First-principles data

compound; space group; theory; remark; ΔE_mix vs. Fm-3m CsF and Fm-3m CsCl [meV atom⁻¹]
cubic Cs4ClF3; Pm-3m, #221; LDA; doubtful: the cell and its end members may not have kept one structure; 113.1